We ran DFT (LDA) on Pt2Al3 (P-3m1) (-2.4% uniaxial strain along [0001]) (remark: doubtful) and found that its energy relative to the unstrained structure is 8.226 meV per atom. When MnCo4In3 (R-3m) (+1.5% biaxial strain in the (0001) plane, other dimensions held) is calculated with PET-OMat-S (machine-learned potential), the energy relative to the unstrained structure is 6.169 meV per atom and the direction-averaged in-plane stress σ_ip (positive for tension) is 4.409 GPa. We ran DFT-r2SCAN on BaSi7P10 (P1) (+0.8% biaxial strain in the (001) plane) and found that its energy relative to the unstrained structure is 1.120 meV per atom and its direction-averaged in-plane stress σ_ip (positive for tension) is 1.129 GPa. We ran rVV10 on perchlorobenzene (C6Cl6) (P21/c) (+0.5% biaxial strain in the (100) plane) and found that its energy relative to the unstrained structure is 0.054 meV per atom and its direction-averaged in-plane stress σ_ip (positive for tension) is 0.122 GPa. When rh-indium sesquioxide (+0.75% shear strain between [0001] and [1-100]) is calculated with DFT-r2SCAN, the energy relative to the unstrained structure is 0.143 meV per atom and the σ_shear is 0.495 GPa. We ran DFT-PBEsol on Pt2SnGeSe2 (P21) (-3% biaxial strain in the (001) plane) and found that its energy relative to the unstrained structure is 31.73 meV per atom and its direction-averaged in-plane stress σ_ip (positive for tension) is -8.973 GPa. We ran r2SCAN+D3(BJ) on SnSc6Te10 (R-3m) (+3% biaxial strain in the (0001) plane, other dimensions held) (remark: doubtful: two programs disagree under rVV10) and found that its energy relative to the unstrained structure is 15.24 meV per atom. We ran MACE-MPA-0 (machine-learned potential) on Ge3SeTe2 (Pmmn) (+2% biaxial strain in the (100) plane, other dimensions held) and found that its energy relative to the unstrained structure is 4.789 meV per atom and its direction-averaged in-plane stress σ_ip (positive for tension) is 0.801 GPa.